First-principles data

With MACE-MPA-0 (machine-learned potential), we obtain for Pt4TiGa3Ge4 in P-43m a polycrystalline P-wave velocity of 3.656 km s⁻¹, a polycrystalline shear wave velocity of 1.549 km s⁻¹ and a Debye temperature from elastic constants of 198.3 K.
With HSE06, we obtain for InCaSeS in R3m a mean density of states in a window of roughly ±0.2 eV centred on EF of 0.587 states/eV per atom, an average band velocity magnitude at EF of 2.777 10⁵ m/s, a GH of 24.08 GPa, an isotropic Young's modulus in the Voigt–Reuss–Hill (VRH) scheme of 62.56 GPa, a stiffness matrix element C11 of 72.62 GPa and a stiffness matrix element C12 of 39.68 GPa.
Calculations on NaReCl6 in R-3 with rev-vdW-DF2 yield a total magnetic moment per atom of 0.25 μB per atom.
With r2SCAN, we obtain for AlNb4SiC2 in P-6m2 a D_calc of 6.569 g/cc, an average nearest-neighbor distance of 2.335 Å, a cell parameter a of 3.164 Å, a cell length c of 13.14 Å and an average Nb-site bond length (3 nearest neighbors) of 2.197 Å.
With PBEsol, we obtain for BaSr3Mg2As2P2 in Cm a ΔHf of -1.05 eV/atom.
With DD-RSH-CAM, we obtain for the thallium gallium fluoride TlGaF4 in P4/mmm (on the lattice of CsGaF4) a theoretical band-gap energy of 7.66 eV.
Calculations on Ge3N2 in R-3m with r2SCAN yield a ΔHf of 0.59 eV/atom.
With r2SCAN, we obtain for Sb3GaP4 in Pm a mean density of states in a window of roughly ±0.2 eV centred on EF of 0.274 states/eV per atom.
Calculations on LiZrIrSn in F-43m with PBEsol yield an εs of 27.8.
With HSE06, we obtain for ordered Zn0.5Hg0.5Se0.25Te0.75 in P3m1 (-1.6% biaxial strain in the (10-10) plane) an atomic volume of 30.1 Å3/atom.
With SCAN, we obtain for the Zr-In-Al compound ZrInAl2 in I-4m2 a ΔHf of -0.45 eV/atom.
Calculations on InYO2S in P4mm with r2SCAN yield a lowest ω_opt(Γ) (< 0 if imaginary) of 124.7 cm-1, an average κL at 300 K of 11.76 W/m·K, a phonon thermal conductivity perpendicular to the c-axis at 300 K of 13.42 W/m·K, a κL,c(300 K) of 8.438 W/m·K and a κl,avg (300 K, no isotope scattering) of 11.79 W/m·K.
Calculations on the rubidium sodium magnesium oxide RbNaMgO2 in C2/c (at 15 GPa) with LDA yield a theoretical band-gap energy of 3.59 eV.
With r2SCAN, we obtain for Hf2RhCu3 in P4mm (at 4 GPa) a (V − V0)/V0 of -2.362 %.
With HSE06, we obtain for the gold copper indium telluride AuCuIn2Te4 in I-42m an average electron effective mass of 0.04 m₀.
Calculations on BeSr3N2O in P4/mmm with HSE06 yield a theoretical band-gap energy of 2.05 eV.
Calculations on NbHfSe3Te in P3m1 with optB88-vdW yield a ΔHf of -0.99 eV/atom.
With EAM (force field), we obtain for L21 AlNi2Ta (+1% biaxial strain in the (001) plane) a strain energy Es of 0.403 meV atom⁻¹ and a mean in-plane stress σ∥ (positive = tensile) of 0.522 GPa.
Calculations on Cr3Si in Pm-3n with r2SCAN+rVV10 yield a mean density of states in a window of roughly ±0.2 eV centred on EF of 0.644 states/eV per atom.
Calculations on the Nb-Pt-Pd compound Nb2PtPd in I4/mmm (on the lattice of Nb2PtNi) with HSE06 yield a mean density of states in a window of roughly ±0.2 eV centred on EF of 0.509 states/eV per atom and an average band velocity magnitude at EF of 6.738 10⁵ m/s.
Calculations on the tungsten vanadium silicide W2VSi2 in P4/mbm with r2SCAN yield a mean density of states in a window of roughly ±0.2 eV centred on EF of 0.739 states/eV per atom.
With HSE06, we obtain for In2Te5 (diindium pentatelluride) in I4/m (-4.5% biaxial strain in the (001) plane) (remark: without LO-TO splitting) a maximum zone-center phonon frequency (no LO-TO splitting) of 196 cm-1.
With SevenNet-l3i5 (machine-learned potential), we obtain for the sodium yttrium silver selenide NaY2AgSe4 in P2/m an atomic volume of 25.3 Å3/atom.
Calculations on the Hf-Cu-Al compound HfCu5Al in P4/mmm with r2SCAN yield a mean density of states in a window of roughly ±0.2 eV centred on EF of 0.320 states/eV per atom.
With PET-OMAD-S+D3(BJ) (machine-learned potential), we obtain for the cadmium titanium tungsten oxide CdTiWO6 in P312 a GH of 54.78 GPa, an isotropic Young's modulus in the Voigt–Reuss–Hill (VRH) scheme of 144.8 GPa, a stiffness matrix element C11 of 283.0 GPa, a stiffness matrix element C12 of 150.0 GPa, a stiffness matrix element C13 of 83.01 GPa and a stiffness matrix element C33 of 138.0 GPa.
Calculations on the Zn-Sn compound Zn3Sn in R-3m with HSE06 yield a theoretical band-gap energy of 0.00 eV.
Calculations on the lanthanum yttrium aluminum oxide La2YAlO6 in R-3 with PET-MAD-S 1.6+D3(BJ) (machine-learned potential) yield a lowest ω_opt(Γ) (< 0 if imaginary) of 76.03 cm-1, an average κL at 300 K of 1.851 W/m·K, a phonon thermal conductivity perpendicular to the c-axis at 300 K of 1.905 W/m·K, a κL,c(300 K) of 1.741 W/m·K and a κl,avg (300 K, no isotope scattering) of 1.851 W/m·K.
With r2SCAN, we obtain for Zn2Rb2OSe2 in C2/m (-2% uniaxial strain along [100]) a lowest ω_opt(Γ) (< 0 if imaginary) of 69.50 cm-1, a mean electronic dielectric constant ε∞ of 4.362 and a static refractive index n(0) averaged over directions of 2.088.
With LC-ωPBE, we obtain for AlIn2AsSb2 in P3m1 (+1% biaxial strain in the (0001) plane) a theoretical band-gap energy of 4.57 eV.
With MACE-MPA-0 (machine-learned potential), we obtain for the Sc-Zr-Cu compound ScZrCu2 in P4mm a ΔHf of -0.15 eV/atom.
Calculations on InBa3O4F in I4/mcm with HSE06 yield a D_calc of 6.207 g/cc, an average nearest-neighbor distance of 2.348 Å, a cell parameter a of 7.258 Å, a cell length c of 12.39 Å and an average In-site bond length (4 nearest neighbors) of 2.055 Å.
With MS0, we obtain for ZrWTi2 in Fm-3m a ΔHf of 0.15 eV/atom.